Simulation summary

Crystal	Method	Remark	Result
Bi2Al4O9(001) with a TlCl(110) overlayer	r²SCAN+rVV10	-	ideal work of separation 0.348 J/m2; d_min (film–substrate) 2.63 Å; dipole-induced potential shift at the interface 0.776 eV
WSe2(0001) with a MgBr2(0001) overlayer	r²SCAN+rVV10	-	ideal work of separation 0.225 J/m2; d_min (film–substrate) 3.67 Å; dipole-induced potential shift at the interface -0.0586 eV
RbYS2(10-14) with a NaI(110) overlayer	r²SCAN+rVV10	-	ideal work of separation 0.285 J/m2; d_min (film–substrate) 2.83 Å; dipole-induced potential shift at the interface 0.682 eV
SrCuAs(10-12) with a LaInO3(100) overlayer	r²SCAN+rVV10	-	ideal work of separation 1.40 J/m2; d_min (film–substrate) 2.12 Å; dipole-induced potential shift at the interface -0.211 eV
CuAlS2(101) with a Ti(0001) overlayer	r²SCAN+rVV10	this method failed a lab check: work of separation	ideal work of separation 2.51 J/m2
Sc2O3(110) with a Bi12SiO20(110) overlayer	r²SCAN+rVV10	-	ideal work of separation 1.32 J/m2; d_min (film–substrate) 2.07 Å; dipole-induced potential shift at the interface 0.347 eV
orthorhombic BaTiO3(010) with a PbClF(001) overlayer, lattice match 3	r²SCAN+rVV10	-	ideal work of separation 0.845 J/m2; d_min (film–substrate) 2.43 Å; dipole-induced potential shift at the interface 0.824 eV
P212121 GeF2(100) on R3m KBrO3(11-20)	r²SCAN+rVV10	-	ideal work of separation 0.163 J/m2; d_min (film–substrate) 2.75 Å; dipole-induced potential shift at the interface 0.365 eV
Zn2SnO4(010) [spinel (110)] with a BaF2(110) overlayer, lattice match 2	r²SCAN+rVV10	-	ideal work of separation 1.30 J/m2; d_min (film–substrate) 2.10 Å; dipole-induced potential shift at the interface -1.93 eV
Ir(001) deposited on ScPO4(100) (zircon structure)	r²SCAN+rVV10	this method failed a lab check: a work of adhesion's change between two substrates	ideal work of separation 1.06 J/m2; interfacial work of adhesion (bounded above by 2γ of the metal) 1.06 J/m2; Young–Dupré contact angle 135 deg
Bi2O2Se(103) with a Li2S(110) overlayer	r²SCAN+rVV10	-	ideal work of separation 0.705 J/m2; d_min (film–substrate) 1.89 Å; dipole-induced potential shift at the interface -0.0843 eV
RbN3(001) with a Na2Te(111) overlayer	r²SCAN+rVV10	-	ideal work of separation 0.392 J/m2; d_min (film–substrate) 2.46 Å; dipole-induced potential shift at the interface 2.43 eV
InGaO3(0001) with a Ti2AlN(0001) overlayer	r²SCAN+rVV10	this method failed a lab check: work of separation	ideal work of separation 4.16 J/m2
perovskite CaSnO3(100) with a Co2MnSi(110) overlayer	r²SCAN+rVV10	this method failed a lab check: work of separation	ideal work of separation 1.84 J/m2
GaAs(110) with an AgAlS2(101) overlayer	r²SCAN+rVV10	-	ideal work of separation 0.565 J/m2; d_min (film–substrate) 2.31 Å; dipole-induced potential shift at the interface 0.402 eV
Ge(100) with a KBr(100) overlayer	r²SCAN+rVV10	-	ideal work of separation 0.281 J/m2; d_min (film–substrate) 2.71 Å; dipole-induced potential shift at the interface -1.21 eV